{"compound": "surface reaction CH₄(a) → CH₃(a) + H(a) on Mo(321) at a pre-existing CH₃ coverage of 7.2 nm⁻²", "system": "supercell area of 1.11 nm²", "method": "harmonic transition-state theory on optB88-vdW//rev-vdW-DF2", "remark": "the same calculation in rev-vdW-DF2 missed its lab check on clean surfaces' barriers; the search may have missed a lower arrangement of the layer", "lg(k_fwd/s⁻¹) at 200 °C": -0.8, "lg(k_fwd/s⁻¹) at 300 °C": 1.1, "lg(k_fwd/s⁻¹) at 400 °C": 2.5, "log10 of the reverse rate constant in s⁻¹ at 300 °C, per site at unit coverages": 0.7, "log₁₀ of the reaction probability per gas-surface collision at 300 °C, without blocking by the layer": -9.6}
{"compound": "dissociation of adsorbed CH₃F into adsorbed CH₃ and F on Co(0001)", "method": "harmonic transition-state theory on r2SCAN+rVV10//rev-vdW-DF2", "remark": "the same calculation in rev-vdW-DF2 missed its lab check on barriers; the barrier may be too low, as DFT didn't follow the whole path", "lg(k_fwd/s⁻¹) at 200 °C": 4.6, "lg(k_fwd/s⁻¹) at 300 °C": 6.1, "lg(k_fwd/s⁻¹) at 400 °C": 7.2, "log10 of the reverse rate constant in s⁻¹ at 300 °C, per site at unit coverages": -7.2, "log10 of the reactive sticking coefficient at 300 °C": -5.6}